{"formula": "near-interfacial H_i defect in an a-La₂O₃/a-HfO₂ stack", "case": "3.8 Å into the amorphous HfO2 from interface 1, bonded to 1 O at charge +1, bonded to 2 Hf + 2 La at charge -1", "xc": "r2SCAN", "remark": "one site in one model; one charge is only metastable; its depth differs with its charge; the same calculation in HSE06 missed its lab check", "transition level above valence band of amorphous La2O3 (+1/0) [eV]": 4.13}
{"formula": "a 4-atom Fe cluster on Co(0001)", "case": "lowest form found, unreacted with the surface", "xc": "RPBE", "remark": "the same calculation in r2SCAN+rVV10 missed its lab check", "binding energy per atom against isolated adatoms (positive if bound) [eV]": 0.23, "energy to detach one atom as an isolated adatom [eV]": 0.37, "energy per atom relative to the bulk metal [eV]": 0.61, "binding energy per atom against free atoms (positive if bound) [eV]": 3.66, "energy to split into adsorbed clusters of 2 and 2 atoms [eV]": 0.66}
{"formula": "α-quartz silicon(IV) oxide", "case": "Mg–P defect pair (Mg_Si–P_Si), net spin 0 μB at charge +1 and 1 μB at charge 0, in a metastable form at charge 0", "xc": "HISS", "remark": "it has rearranged away from the named sites; a lower electronic state was found; one vibration describes it poorly; from an extrapolated curve; such barriers missed their lab check, and real ones can be far lower", "classical capture barrier from the configuration-coordinate curves (electron capture at charge +1) [eV]": 0.08}
{"formula": "monoclinic zirconium oxide", "case": "Nb–Sc defect pair (Nb_Zr–Sc_Zr), charge +1, spin 1/2, about C1 symmetry, nucleus: Zr with 7 O at 2.04 to 2.27 Å, 2.18 Å from the atom with the most spin", "xc": "HSE06", "remark": "a lower, rearranged state exists; the isotropic part is numerically unsure by about 3 MHz; the isotropic part lacks core polarization", "isotropic ⁹¹Zr hyperfine coupling a [MHz]": 10.6}